Calculations on the surface reaction MoO2F_ads → MoO2_ads + F_ads on Mo(110) with 16.9 × 10¹⁴ cm⁻² of preadsorbed Si (1.12 nm² surface supercell) with rev-vdW-DF2 (remark: this method puts whole depositions too far uphill; the surface itself rearranges; the layer rearranges into a higher form than its reference, and a lower one may exist; an adsorbed state may be short-lived) yield a reaction energy for separately adsorbed reactants and products of -0.55 eV. Calculations on the transition state of the gas-phase protolysis Ir(EtCp)(cod) + HI → Ir(cod)I + EtCpH (singlet path; EtCpH: 1-ethylcyclopentadiene, cod: 1,5-cyclooctadiene) with ωB97X-D3(BJ) yield a bond-forming H···C distance of 1.18 Å and a MBO(H···C) for the bond being formed of 0.70. With DFT-PBEsol, we obtain for In-doped wurtzite AlN with In on 25% of cation sites, confined to alternate (0001) planes (no applied stress or strain, modeled with an Al36In12N48 cell) (remark: the same calculation in r2SCAN+rVV10 missed its lab check) an optical dielectric constant normal to the c-axis of 5.23 and an optical dielectric constant along the c-axis of 5.50. Calculations on a vacancy on the Al sublattice in intermetallic Al2Ti (Cmmm, orthorhombic) (2b Wyckoff site of Al, a shorter than b) with PBEsol + dilute-defect thermodynamics (remark: not checked against measurements) yield an effective defect formation energy in the stoichiometric compound at low temperature of 1.75 eV. With r²SCAN+rVV10, we obtain for a 3-atom W cluster on TiN(111), with a full layer of O in the places of the next N, and H on one O in three (remark: an idealized termination; this method missed its lab check; reactions weren't searched for, so a lower one may exist) a ΔE (surface-bond-breaking vs lowest-energy intact configuration) of -3.39 eV. Calculations on gaseous GaMe2(CH2Ph)⁻ (doublet, anion of: (benzyl)dimethylgallium) with ωB97X-D3(BJ) yield a Ga Hirshfeld charge of 0.08 e, a charge per CH3 ligand (Hirshfeld) of -0.32 e, a Hirshfeld charge on the benzyl ligand of -0.44 e, a Hirshfeld ρs(Ga) of 0.71, a Hirshfeld spin population on each methyl ligand of 0.09 and a Hirshfeld spin population on the benzyl ligand of 0.11. Calculations on a Ga atom (bonded to 5 O; 2.36 Å from the defect) at interstitial H (charge +1; as a hydroxyl; nearest metals Ga at 2.4 Å, Zn at 2.4 Å, Zn at 2.5 Å, Zn at 2.8 Å and Ga at 2.9 Å) in amorphous InGaZnO4 with HSE06 on r²SCAN geometries (remark: such values missed their lab check; a learned potential made the glass) yield a NQCC C_Q for Ga-71 of 10.7 MHz. Calculations on the reaction Al* + 3 F* + 2 Ga(NMe2)3(g) → Al vacancy + AlF(NMe2)2(g) + 2 GaF(NMe2)2(g) at a top Al atom (originally bonded to 2 O and 2 F) on amorphous Al2O3 film surface carrying 7.2 fluorine atoms per nm² (surface unit cell of 1.11 nm²) with HSE06-D3(BJ)//r²SCAN+rVV10 (remark: r2SCAN+rVV10 missed its lab check on which materials etch; one patch of a glass that a learned potential made; the surface is metastable, as it has a lower form) yield an overall reaction energy per removed atom of 3.73 eV. Calculations on an O atom (bonded to 3 In and 1 Ga; to 2 In and 1 Ga without the defect; 3.63 Å from the defect) at interstitial H (charge +1; as a hydroxyl; nearest metals In at 2.5 Å, In at 2.7 Å, In at 2.7 Å, In at 2.9 Å and In at 3.0 Å) in amorphous InGaO_x (In/Ga = 3/1) with HSE06 on r²SCAN geometries (remark: such values missed their lab check; a learned potential made the glass; includes a lasting rearrangement of the glass) yield a ¹⁷O NMR quadrupolar coupling parameter C_Q of 4.32 MHz. Calculations on the gas-phase dissociative electron attachment e⁻ + Ta(NtBu)Cl3 → TaCl3⁻ + NtBu with PBE0-D3(BJ)//ωB97X-D3(BJ) (remark: not checked against measurements; a ground state's spin is unsure) yield a thermochemical onset at 0 K of 4.76 eV. Calculations on Li on the Ga site in monoclinic gallium(III) oxide (most stable configuration of each charge state) with DD-r²SCAN (remark: the supercell may bias an open shell's anisotropy; not checked against measurements) yield a dE_f/dε_∥ ((001) biaxial strain, tension positive, charge state -1, EF = E_VBM) of -28 meV/% and a strain derivative of the defect formation energy under uniaxial tension along [100], charge state -1, Fermi level at the VBM of -10 meV/%. With CCSD(T)//ωB97X-D3(BJ), we obtain for the reaction MoF5(g) → MoF4(g) + F(g) (remark: not checked against measurements; some of this molecule's thresholds have a large triples correction) a BDE at 0 K of 4.02 eV. Calculations on electron ionization of gaseous PH2(SH) with neutral loss of PH2 to leave SH⁺ and 2 free electrons with CCSD(T)//ωB97X-D3(BJ) (remark: not checked against measurements) yield a thermochemical onset at 0 K of 13.09 eV. Calculations on the reaction MoCp2H2 → C10H11Mo* + H* (by C-H scission; MoCp2H2 = bis(cyclopentadienyl)dihydridomolybdenum) on clean (0001) facet of Co (0.84 nm² surface unit cell) with RPBE//r²SCAN+rVV10 (remark: r2SCAN+rVV10 missed its lab check on barriers; a higher saddle may lie on the way) yield a TS energy relative to separated reactants of 0.69 eV. Calculations on SiC (silicon carbide) (F-43m, cubic) (sheared along [-1-12] on (111), cell otherwise free to relax) with DFT-PBEsol yield a true (Cauchy) shear stress when sheared by 21% of 38.2 GPa, a true (Cauchy) shear stress when sheared by 24.5% of 43.5 GPa, a true (Cauchy) shear stress when sheared by 28% of 47.1 GPa, a true (Cauchy) shear stress when sheared by 29.8% of 48.1 GPa, a true (Cauchy) shear stress when sheared by 31.5% of 47.4 GPa and a true (Cauchy) shear stress when sheared by 35% of 41.8 GPa. With a collision-limit estimate on CCSD(T)//PBE0-D3(BJ), we obtain for the gas-phase reaction ZnH(OMe) → Zn(OMe) + H (remark: not checked against measurements) a log₁₀ of the upper-bound high-pressure-limit rate coefficient in s⁻¹ at 200 °C of -21.6, a log₁₀ of the upper-bound high-pressure-limit rate coefficient in s⁻¹ at 300 °C of -15.0 and a log₁₀ of the upper-bound high-pressure-limit rate coefficient in s⁻¹ at 400 °C of -10.3. With r²SCAN+rVV10, we obtain for wurtzite GaN with La on 16.7% of the cation sites ((0001) film at -3% biaxial strain, one quasi-random Ga40La8N48 cell) (remark: not checked against measurements) an open-circuit LA velocity along c, vL^D of 7.09 km s⁻¹. Calculations on gaseous GeF(OH)⁺ (doublet, cation of: fluoro(hydroxo)germanium) with ωB97X-D3(BJ) yield a Ge Hirshfeld charge of 1.01 e, a F Hirshfeld charge of -0.10 e, a q_Hirshfeld(OH) of 0.09 e, a Hirshfeld ρs(Ge) of 0.60, a Hirshfeld ρs(F) of 0.13 and a Hirshfeld Nα − Nβ for the hydroxo ligand of 0.26. With PBE0-D3(BJ)/SMD//B3LYP-D4, we obtain for the aqueous cleavage of the Si-H bond of SiH2(SiH3)-H (a cluster model of silicon) by OH⁻ (3 further explicit waters, etchant at 1 mol/L, associative path) (remark: this method missed its lab check) an activation free energy at 25 °C (largest rise from the reactants or any earlier minimum) of 63.3 kJ/mol and a log10 k (Eyring, per bond, k in s⁻¹, 25 °C, 1 M etchant) of 1.7. With r²SCAN ΔSCF, we obtain for Zn on Si's site next to interstitial Cu in diamond cubic Si (Fd-3m) (charge -1, atom: Cu with 1 Zn at 2.30 Å and 9 Si at 2.51 to 2.89 Å, part of the defect) (remark: such values missed their lab check, which had only other elements; one k-point can split like atoms by about 0.3 eV) a Cu 2p BE shift referenced to the Cu_i defect with charge +1 of -1.12 eV, an initial-state Cu 2p binding-energy shift with respect to the Cu interstitial with charge +1 of -1.06 eV and a final-state contribution to the Cu 2p core-level shift relative to interstitial Cu in charge state +1 of -0.06 eV. Calculations on the 2×1 dimer-reconstructed (100) face of Si0.5Ge0.5, with one H bonded to each dimer atom, once it has adsorbed 1.6 × 10¹⁴ O cm⁻² (surface unit cell of 1.23 nm²) with HSE06//r²SCAN+rVV10 (remark: a rebuilt layer, which a real surface needn't reach; one random arrangement of the alloy; r2SCAN+rVV10 missed its lab check on level shifts) yield a HOMO level of the slab relative to vacuum of -5.33 eV and a conduction band minimum of the slab relative to vacuum of -3.37 eV. With ωB97M-V//ωB97X-D3(BJ), we obtain for gaseous OsOCl2 (name: dichlorooxoosmium) an Os 5d component of the MO emptied upon vertical ionization of 69 %, a Cl 3p component of the MO emptied upon vertical ionization of 30 % and an RMS radius of the vertically ionized orbital of 1.6 Å. Calculations on the metathesis reaction MoCl4 + SiH2I2 → MoCl3I + SiH2ClI in the gas phase with transition-state theory with Eckart tunneling on ωB97M-V//ωB97X-D3(BJ) (remark: not checked against measurements) yield a log10 of the reaction efficiency k/k_coll at 100 °C in the high-pressure limit of -14.7, a log10 of the reaction efficiency k/k_coll at 200 °C in the high-pressure limit of -12.7, a log10 of the reaction efficiency k/k_coll at 300 °C in the high-pressure limit of -11.4 and a log10 of the reaction efficiency k/k_coll at 400 °C in the high-pressure limit of -10.5. Calculations on tetragonal (P42/nmc) HfO2 with La on 12.5% of the cation sites and compensating vacancies on 3.12% of the O sites, with the dopants clustered on neighbouring sites (stress-free, Hf28La4O62 cell) with r²SCAN+rVV10 (remark: this method missed its lab check; the tetragonal cell is distorted, and is tetragonal only on average) yield an orientationally averaged static dielectric constant, clamped cell of 27.1, a smallest principal static relative permittivity, strain-clamped of 22.5, an ε2^S (static, ε1^S ≤ ε2^S ≤ ε3^S, principal values) of 26.9 and a highest principal static relative permittivity at constant strain of 31.9.